With HSEsol, we obtain for a sheet of Hf2SnSe6 an electron affinity χ of 5.58 eV. With hybrid DFT (HSE06), we obtain for a (100) slab of Fr2HgF2Cl2 [I4/mmm, no. 139] (5.0 Å slab) an electron affinity χ of 2.19 eV. Calculations on a (11-20) slab of Rb2YScS4 [P-3m1, no. 164] (7.8 Å slab) with DFT (r2SCAN) yield an electron affinity χ of 2.10 eV. With DFT (r2SCAN), we obtain for the (010) surface of BaCaO2 [Pnma] (9.2 Å film) an electron affinity χ of 0.78 eV. With DFT (r2SCAN), we obtain for a (100) slab of dittmarite-type KH2NiPO5 (5.5 Å slab) an electron affinity χ of 3.21 eV. With HSEsol, we obtain for a (001) slab of wolframite-type indium orthotantalate (7.8 Å slab) an electron affinity χ of 3.55 eV. Calculations on a two-dimensional structure of Hf4S4TeSe3 with DFT (PBEsol) yield an electron affinity χ of 5.09 eV. With optB88-vdW, we obtain for a (100) slab of BaLaNO [Pca2_1, no. 29] (3.7 Å slab) an electron affinity χ of 0.51 eV. Calculations on the (010) surface of Rb3Li2I5 [Immm] (6.1 Å film) with hybrid DFT (HSE06) yield an electron affinity χ of 1.66 eV. With DFT (r2SCAN), we obtain for a (100) slab of Pb2SeTe [Pmmn, no. 59] (17.7 Å slab) an electron affinity χ of 3.87 eV. With hybrid DFT (HSE06), we obtain for a film with its surfaces parallel to the (10-10) planes of rubidium(I) oxide (roughly 14 angstroms thick) an electron affinity χ of 1.10 eV. Calculations on a (100) slab of Rb2NiSb2 [Cmcm, no. 63] (14.7 Å slab) with r²SCAN+rVV10 yield an electron affinity χ of 2.49 eV. With hybrid DFT (HSE06), we obtain for a (100) slab of Rb4OBr2 [I4/mmm, no. 139] (8.1 Å slab) an electron affinity χ of 1.49 eV. Calculations on a (010) slab of Ga2BP3 [Cm, no. 8] (16.3 Å slab) with DFT (LDA) yield an electron affinity χ of 5.12 eV. Calculations on a two-dimensional structure of Hf4S4Te3Se with hybrid DFT (HSE06) yield an electron affinity χ of 4.68 eV. With N12, we obtain for a two-dimensional structure of RhSbSe4 [C2/m, no. 12] (2-layer slab) an electron affinity χ of 4.50 eV. With r²SCAN+rVV10, we obtain for the (11-20) surface of beta-SrCN2 [R-3m] (3.9 Å film) an electron affinity χ of 1.46 eV. With DFT (LDA), we obtain for a (010) slab of Bi3AsTe3 [P2_1/m, no. 11] (8.6 Å slab) an electron affinity χ of 4.78 eV. With DFT (LDA), we obtain for the (110) surface of RbTlS [C2/m] (16.8 Å film) an electron affinity χ of 2.29 eV. With r²SCAN+rVV10, we obtain for Sb_{Se} (site 2 of 2) in a sheet of Mo4S5Se2Te (substitution level 1/8) (remark: doubtful) an electron affinity χ of 5.11 eV. With hybrid DFT (HSE06), we obtain for a (11-20) slab of potassium metatantalate [R-3, no. 148] (10.9 Å slab) an electron affinity χ of 1.41 eV. With DFT (r2SCAN), we obtain for a sheet of YFeF6 [C2/m] (1 layer) an electron affinity χ of 5.98 eV. With WC, we obtain for a (110) slab of TiSnS4 [Imma, no. 74] (7.5 Å slab) an electron affinity χ of 5.55 eV. Calculations on a (001) slab of PbTe2 [Pnnm, no. 58] (4.7 Å slab) with hybrid DFT (HSE06) yield an electron affinity χ of 3.43 eV.